Ru(0001), with a full layer of H in fcc hollows, surface Ru atom (bonded to 4 H and 9 Ru, and to Si of the adsorbate; 0.3 Å above the adsorbate-free surface's top heavy atom; one of 2 alike) beside intact adsorbed SiH3(NEt2), coverage 0.99 per nm² by r²SCAN+rVV10 → distance from Ru to its nearest bonded H neighbour 1.66 Å, distance from Ru to its farthest bonded H neighbor 1.93 Å, lower end of the Ru–Ru bond-length range 2.70 Å, maximum bond distance r_max(Ru–Ru) 2.86 Å, substrate–adsorbate bond distance d(Ru–Si) 2.38 Å